We ran PET-OMAD-S (machine-learned potential) on an isolated sheet of SnPtSe<sub>4</sub> (under an in-plane biaxial strain of +0.5%) and found that its energy relative to the unstrained cell is 0.490 meV/atom and its mean in-plane stress, positive in tension is 0.382 N/m.

We ran GGA-PBE on ordered AlAs<sub>0.75</sub>Sb<sub>0.25</sub> in R3m (biaxial ε<sub>∥</sub> = +1%, (0001) plane) and found that its energy relative to the unstrained cell is 2.043 meV/atom and its mean in-plane stress, positive in tension is 1.315 GPa.

We ran PBE+D3(BJ) on ordered W<sub>0.5</sub>Mo<sub>0.5</sub>S<sub>0.75</sub>Se<sub>1.25</sub> in P3m1 (biaxial ε<sub>∥</sub> = -0.8%, (0001) plane) and found that its energy relative to the unstrained cell is 1.898 meV/atom and its mean in-plane stress, positive in tension is -1.984 GPa.

When Bi<sub>2</sub>Te<sub>3</sub> in R-3m ((0001) biaxial strain, ε<sub>∥</sub> = +1.5%, ε<sub>⊥</sub> = 0) is calculated with LDA, the energy relative to the unstrained cell is 4.592 meV/atom and the mean in-plane stress, positive in tension is 1.428 GPa.

When ordered In<sub>0.75</sub>Al<sub>0.25</sub>Sb<sub>0.75</sub>As<sub>0.25</sub> in Pmmm (uniaxially strained by +1.6% along [100]) is calculated with SevenNet-0 (machine-learned potential), the energy relative to the unstrained cell is 0.909 meV/atom and the uniaxial stress, positive in tension is 0.692 GPa.

When a sheet of TiSSe (+3% biaxial strain in its plane) is calculated with PET-OMat-S (machine-learned potential), the energy relative to the unstrained cell is 13.63 meV/atom and the mean in-plane stress, positive in tension is 2.006 N/m.

When Sr<sub>2</sub>Pt<sub>2</sub>Cd in Immm (+2.25% [100]/[010] shear strain) is calculated with PET-OMAD-S (machine-learned potential), the energy relative to the unstrained cell is 1.384 meV/atom and the shear stress is 0.836 GPa.

We ran GGA-PBEsol on RuCo<sub>2</sub>NiSi<sub>8</sub> in Pmmm (biaxial ε<sub>∥</sub> = -0.75%, (001) plane) (remark: doubtful) and found that its energy relative to the unstrained cell is 1.224 meV/atom.